DFT results

Sc<sub>5</sub>Rh<sub>6</sub>Ga [#71], (0 0 1) face, 13.3 Å thick film by GAM (remark: doubtful: it includes the strain energy of another functional's geometry) → surface energy 1.8 J/m²
hexagonal Ga<sub>2</sub>S<sub>3</sub>, Rh<sub>Ga</sub> center (site 2 of 2), substitution level 1/12 by WC (remark: doubtful: it includes the strain energy of another functional's geometry) → substitution energy 1.5 eV
Cs<sub>2</sub>PdTe<sub>2</sub> [#55] by DFT-HSE06 → shear modulus (Hill average) 5.34 GPa, Young's modulus (Hill average) 14.79 GPa, Poisson's ratio (Hill average) 0.383, longitudinal speed of sound in a polycrystal 2.289 km/s, transverse speed of sound in a polycrystal 0.995 km/s, elastic Debye temperature 99.01 K
AuPd2Te6 [P-31m, No. 162] by DFT-r2SCAN → formation energy -0.2 eV per atom
PtPdSi4 [R-3m], (11-20) surface, 8.2 Å film by DFT-HSE06 (remark: doubtful: it includes the strain energy of another functional's geometry) → surface energy 0.9 J/m²
KBiS<sub>2</sub> [#164], V<sub>Bi</sub><sup>0</sup> center, 36 atoms/cell by WC (remark: doubtful: the moment doesn't fit the electron count, so bands are partly filled on this k-mesh) → net spin moment of the cell 2.75 μB, largest spin moment on one atom 0.212 μB
SrCa<sub>2</sub>YSe<sub>4</sub> [#10], Ca<sub>Y</sub><sup>0</sup> center, 32 atoms/cell by AM05 → density of states within about 0.4 eV of the Fermi level 0.240 states/eV per atom
BaSnF6 (001) [#225], thickness t = 4.5 Å by DFT (LDA) → calculated band gap 5.5 eV
HfTaSi<sub>2</sub>C<sub>4</sub> [#156], N<sub>C</sub> center (next to 3 Hf and 1 Ta), 25% N-doped by DFT-r2SCAN → density of states within about 0.4 eV of the Fermi level 0.227 states/eV per atom
HfNiGe [#62], (1 0 0) face, 12.9 Å thick film by r2SCAN+rVV10 → density of states within about 0.2 eV of the Fermi level 0.415 states/eV per atom
MgYAl<sub>4</sub> [#164], (10-10) face, 9.5 Å thick film by DFT-r2SCAN → density of states within about 0.2 eV of the Fermi level 0.523 states/eV per atom
TiAu4 [C2/m], Pb substituting for Ti, 1 in 6 by DFT-r2SCAN → lattice constant a 9.271 Å, lattice constant b 4.038 Å, lattice constant c 6.585 Å, mean distance from the doped site to its 12 nearest neighbours 3.000 Å, change in volume per atom 2.656 %